Calculated properties

Calculations on the point defect Zr_Nb (site 2 of 5) in trigonal TiNb5Al2C4 (P3m1) (1 of 20 replaced) with SOGGA (remark: doubtful: it includes the strain energy of another functional's geometry) yield a substitution energy E_sub of -0.1 eV.
With r2SCAN, we obtain for Cd substituting for Sc in Sc2SbBi (P63/mmc) (1 in 16) a density of states within about 0.4 eV of the Fermi energy of 0.212 states/eV per atom.
Calculations on Cr substituting for V in scheelite-type ScVO4 (I41/a) (1 in 4) with GAM (remark: doubtful: it includes the strain energy of another functional's geometry) yield a substitution energy E_sub of 2.4 eV.
With r2SCANh, we obtain for the point defect Ag_Cd in orthorhombic CdSnGe2O7 (Imma) (1 of 4 replaced) (remark: doubtful: the cell's symmetry or starting geometry may have kept it from a lower structure) a calculated largest spacing between adjacent energy levels near the Fermi level of 1.453 eV and a calculated ε(lowest unoccupied) − ε(highest occupied) of 1.453 eV.
Calculations on orthorhombic In2Ga2TeS3 (Fmm2) with HSE06 yield a calculated band gap Eg of 0.3 eV.
Calculations on the point defect Sn_Al (site 1 of 3) in monoclinic GaAl5As4Sb2 (P2) (1 of 10 replaced) with PET-OMAD-S (machine-learned potential) yield a substitution energy E_sub of 0.8 eV.
Calculations on a (110) slab of orthorhombic ordered Sn0.25Si0.25Ge0.5 (Imm2) (11.8 Å film with H-terminated surfaces) with r2SCAN+rVV10 yield a calculated band gap Eg of 1.1 eV.
Calculations on K substituting for Ra in RaSrHfSnO6 (F-43m) (1 in 4) with TM (remark: doubtful: it includes the strain energy of another functional's geometry) yield a substitution energy E_sub of 4.1 eV.